Y-Mg-Pt compound YMgPt₂ (P4/mmm); r2SCAN; field gradient Vzz (Pt) -6.57 ×10²¹ V/m²; field gradient's asymmetry (Pt) 0.00
YIrGaAl4 (P4/mmm); r2SCAN; field gradient Vzz (Ir) 7.25 ×10²¹ V/m²; field gradient's asymmetry (Ir) 0.00; quadrupole coupling size (Ir) 143 MHz; highest NQR line (Ir) 71.5 MHz
Ba₄Si₂Te₅Se₃ (P1); HSE06+SOC; undoped conductivity over relaxation time (best conducting, 900 K) 3e-05 ×10¹⁸ per Ω m s; undoped conductivity over relaxation time (second, 900 K) 2.7e-05 ×10¹⁸ per Ω m s; undoped conductivity over relaxation time (third, 900 K) 7e-06 ×10¹⁸ per Ω m s
a-Sc₀.₉Zr₀.₁O₁.₅₅ on a GaN substrate; r2SCAN (remark: a learned potential made the glass); insulator density 3.889 g/cm³; insulator's optical permittivity 4.226
Ca3Ir2Ga4 (C2/m), 193Ir Mössbauer spectrum; r2SCAN; quadrupole splitting (Ir) 2.52 mm/s; field gradient Vzz (Ir) 16.3 ×10²¹ V/m²; field gradient's asymmetry (Ir) 0.05
nickel iron oxide (NiFeO₃) (R3); r²SCAN+U; rms displacement along one axis at 0 K (Ni) 0.038 Å; rms displacement along one axis at 0 K (Fe) 0.036 Å; rms displacement along one axis at 0 K (O) 0.053 Å
Sc-In-Sn compound Sc₆InSn (P4/mmm); PBEsol; plasma energy (carriers by spin, majority) 1.9 eV; states at Fermi level (carriers by spin, majority) 0.70 per eV per atom; electron phonon coupling lambda (carriers by spin, majority) 0.49; transport electron phonon coupling (carriers by spin, majority) 0.54; plasma energy (carriers by spin, minority) 2.2 eV; states at Fermi level (carriers by spin, minority) 0.40 per eV per atom
lithium vanadium bromide (LiV₂Br₈) (C2/m); HSE06; calculated band gap 0.21 eV
Ti-Mn-Au compound Ti₃Mn₂Au (P4/mmm); r2SCAN; Neel temperature 1370 K; mean field temperature 1760 K; Curie Weiss temperature 1630 K; magnon bandwidth 487 meV
FeRh4Zn2Ga (P4/mmm); r²SCAN+SOC; orbital moments (spins along c, Fe) 0.062 μB; orbital moments (spins along c, Rh) 0.014 μB; orbital moments (spins along a, Fe) 0.054 μB; orbital moments (spins along a, Rh) 0.016 μB
amorphous Al2O3, Cr on Al's site, mean over sites; HSE06 (remark: this method failed its lab check; a learned potential made the glass); transition level above valence band (+2/+1) 0.32 eV; transition level below conduction band (+2/+1) 5.15 eV; transition level above valence band (+1/0) 1.35 eV; transition level below conduction band (+1/0) 4.11 eV; transition level above valence band (0/-1) 4.09 eV; transition level below conduction band (0/-1) 1.37 eV
Aurivillius-phase Bi₂W₂O₉ (Pbcn), holes; r²SCAN+SOC; Seebeck coefficient at 900 K (doping 1e+18 per cm³) 828 μV/K; Seebeck coefficient at 900 K (doping 1e+19 per cm³) 630 μV/K; Seebeck coefficient at 900 K (doping 1e+20 per cm³) 432 μV/K; Seebeck coefficient at 900 K (doping 1e+21 per cm³) 237 μV/K
Gd2Tl (P63/mmc); r2SCAN; lowest plasmon 10.96 eV
body-centered cubic lithium; BLYP; longitudinal speed of sound 5.84 km/s; transverse speed of sound 2.74 km/s; Debye temperature 296 K; vs experiment: longitudinal speed of sound 6030 m/s, transverse speed of sound 2820 m/s (at 12 MHz), Debye temperature 352 K
La-Ni-Au compound La₂NiAu (Pmc2₁); r2SCAN; quadrupole coupling size (Au) 293 MHz; highest NQR line (Au) 158 MHz
LaCeCu₂O₂S₂ (P4mm); r2SCAN; formation energy -2.24 eV per atom